## MnFe5In4 (P4/mmm)
HISS results
remark: doubtful: the cell isn't fully relaxed
V/N: 17.5 Å3/atom

## Mn3FeAl4 (P4/mmm, no. 123), -1.5% uniaxial strain parallel to [001]
PET-OMat-S (machine-learned potential) results
remark: doubtful: it relaxed to a cell whose proportions differ from the given one's by over 8%
V/N: 12.9 Å3/atom